Within PBEsol ΔSCF on r2SCAN+rVV10 geometries, a surface N atom (bonded to 2 Si, and to Si of the adsorbate; 0.2 Å below the adsorbate-free surface's top heavy atom) beside reacted SiH3(NiPr2) (split into C6H14NSi (on N and Si), H (on Si) and 2 × H (on N)) on bare (0001) face of beta-Si₃N₄ (coverage 0.67 per nm²) (remark: its lab check passed, but had no case like this; the surface is metastable, as it has a lower form; other products may be lower) is found to have a N 1s core ionization energy (relative to the vacuum level of the surface with no adsorbate, calibrated using one experimental peak) of 402.93 eV and a N 1s binding energy shift relative to the substrate peak of 0.12 eV.
Within ωB97M-V/C-PCM//B3LYP-D4, the aqueous cleavage of the Si-N bond of Si(CH3)(OH)2-NHSiH3 (a cluster model of SiCN) by H2F3⁻ (3 further explicit waters, etchant at 1 mol/L, associative path) (remark: this method missed its lab check; the change with temperature is unreliable; ωB97M-V's Si-N barriers are far below those from measured etch rates) is found to have a log10 of the reaction rate per bond in 1/s from the Eyring equation at 80 °C with 1 M etchant of 1.3.
The 15 O atoms (those within 4 Å of the defect) at an O vacancy holding one H (charge +1; as H on metal; the missing O was bonded to 1 In, 2 Ga and 1 Zn; nearest metals Ga at 1.8 Å, Zn at 2.2 Å, In at 2.4 Å, Ga at 3.1 Å and Zn at 3.5 Å) in non-crystalline In–Ga–Zn oxide with [In]:[Ga]:[Zn] = 2:3:1 was studied in r2SCAN (remark: not checked against measurements; a learned potential made the glass; includes a lasting rearrangement of the glass; without the cell's charged background, about 0.2 eV higher per unit of positive charge), where its site-averaged initial-state O 1s CLBE shift relative to the same sites without the defect equals 0.02 eV.
Within HSE06, the point defect S_O in monoclinic zirconium oxide (charge +3, spin 1/2, on the O site with 3 Zr at a mean 2.09 Å, about C1 symmetry, nucleus: S with 1 O at 1.64 Å and 4 Zr at 2.52 to 3.09 Å, part of the defect and with the most spin) (remark: this charge is never the stable one) is found to have a N↑ − N↓ in the atom's Voronoi cell of 0.541 electrons, a s-orbital spin population in the atom's PAW sphere of 0.026 electrons, a spin-up minus spin-down p occupation in the atom's PAW sphere of 0.351 electrons and an integrated d spin density inside the atomic PAW sphere of 0.008 electrons.
The (Al_Si + Hᵢ) complex in HfSiO₄ (hafnium orthosilicate) (space group I4₁/amd) (charge -1, spin 1/2, about C1 symmetry, nucleus: Hf with 8 O at 2.11 to 2.27 Å, 4.17 Å from the atom with the most spin) was studied in DD-PBE0 on HSE06 geometries (remark: this charge is never the stable one; the isotropic part lacks core polarization), where its ¹⁷⁷Hf isotropic hyperfine parameter a_iso equals 11.5 MHz and its ¹⁷⁷Hf anisotropic hyperfine parameter b (A∥ = a + 2b) equals 0.86 MHz.
A Zn atom (bonded to 4 O; 3.70 Å from the defect) at interstitial H (charge +1; as a hydroxyl; nearest metals Ga at 2.5 Å, Zn at 2.6 Å, In at 3.0 Å, Zn at 3.0 Å and Zn at 3.1 Å) in non-crystalline In–Ga–Zn oxide with [In]:[Ga]:[Zn] = 1:3:6 was studied in HSE06 on r2SCAN geometries (remark: such values missed their lab check; a learned potential made the glass), where its ⁶⁷Zn quadrupolar coupling constant C_Q equals 17.2 MHz.
The recoil ejection of O from the surface of fluorinated wurtzite ZnO(0001), with 5.6 bridging F per nm² (kick along the outward normal to the O atom, which has 4 O-Zn bonds to the surface and lies 1.69 Å below the highest atom, 1.08 nm² cell at 0 K) was studied in r2SCAN+rVV10 on r2SCAN geometries (remark: not checked against measurements), where its unrelaxed binding energy of O (cost of removal as a neutral atom, all atoms fixed) equals 7.06 eV.
A Zn atom (bonded to 5 O; 3.54 Å from the defect) at interstitial H (charge -1; as a hydroxyl; nearest metals Zn at 2.3 Å, Zn at 2.5 Å, Zn at 2.5 Å, Zn at 2.5 Å and In at 2.8 Å) in a-InZnO (In:Zn = 1:5) was studied in r2SCAN (remark: such values missed their lab check; a learned potential made the glass; it may ionize in a larger cell; metals trap two of the electrons, and in HSE06 such forms are almost never as stable as charge +1; includes a lasting rearrangement of the glass), where its ⁶⁷Zn quadrupolar coupling constant C_Q equals 11.7 MHz and its quadrupolar asymmetry parameter η_Q equals 0.57.